Calculated properties

formula & symmetry & system & method & remark & result \\
\hline
tetragonal WRu3 & I4/mmm, tetragonal & - & DFT-HSE06 & - & density of states within about 0.2 eV of the Fermi energy 0.628 states/eV per atom; average Fermi velocity 6.386 10⁵ m/s; G_Hill 198.0 GPa; VRH Young's modulus 500.1 GPa; elastic stiffness c11 520.4 GPa; elastic stiffness c12 274.4 GPa \\
tetragonal BaY2ZnSe5 & I4/mcm, tetragonal & using the BaLa2ZnSe5 cell parameters & DFT-PBEsol & doubtful & mean electronic dielectric constant ε∞ 8.520; directionally averaged long-wavelength refractive index 2.919 \\
tetragonal LaIn2O4I & P4/mmm, tetragonal & - & AM05 & - & softest optical mode frequency at q = 0 (negative if unstable) -66.34 1/cm \\
stannite Ag2CdSnSe4 & - & (110) in-plane biaxial strain of +3% & DFT-PBEsol & without LO-TO splitting & highest optical phonon frequency at Γ 215 1/cm \\
cubic Ti7GaN2 & Fm-3m, cubic & - & DFT-PBEsol & - & incompressibility 176 GPa \\
rhombohedral Ti2PdAl3 & R-3m, rhombohedral & - & HSE12s & - & mean atomic volume 16 Å³/atom \\
monoclinic PdPt3Sn4 & Pm, monoclinic & - & DFT-PBEsol & - & density of states within about 0.4 eV of the Fermi energy 0.269 states/eV per atom; maximum phonon frequency at Γ (simulation cell) 194.6 1/cm; ΔH_mix relative to PdSn (Pnma) and PtSn (Pnma) -7.645 meV/atom \\
Mg2Sc2MoWO8 & C2/m & +1.5% uniaxial strain along [010] & DFT-r2SCAN & not the ground state & uniaxial stress (+ tensile, − compressive) 3.223 GPa \\